SiH2(ads) on the mixed Sc–Si termination of ScSi(010) (unit cell edges c < a < b)
functional: rev-vdW-DF2
remark: the program warned about an electronic state
net charge of the adsorbed species by Bader analysis: -1.32 e
ΔΦ upon adsorption (1 adsorbate per 1.16 nm²): 0.56 eV
highest harmonic wavenumber of the adsorbate: 960 cm⁻¹

reaction Ti(N(CH3)2)3Cp(g) + 4 Al(CH3)3(g) + 9/2 H2(g) → Al3Ti(s) + AlCp(g) + 3 CH3NCH2(g) + 12 CH4(g)
functional: ωB97M(2) with measured sublimation enthalpies and rev-vdW-DF2's formation energy of the solid
remark: the same calculation in ωB97M-V missed its lab check
ΔH_rxn(298 K): -2.52 eV